At the RPBE on r2SCAN geometries level, a primary Si recoil in SiO₂ (α-quartz structure, bonded to 4 O, 180-atom cell at 0 K, kicked along [0.27 -1 0.73 -0.64], 49° from pointing at a bonded neighbour, on a line that passes 1.2 Å from the O atom 3.3 Å ahead, one trajectory after a recoil of 35.7 eV) (remark: not checked against measurements) shows a stored energy of the relaxed damage of 5.24 eV.
At the DFT-r2SCAN level, a primary In recoil in InGaAs₂ (CuAu-ordered zinc blende structure, bonded to 4 As, 144-atom cell at 0 K, kicked about 3° off [100], 56° from pointing at a bonded neighbour, on a line that passes 1.9 Å from the As atom 4.5 Å ahead, one trajectory after a recoil of 18.8 eV) (remark: not checked against measurements) shows a stored energy of the relaxed damage of 5.25 eV.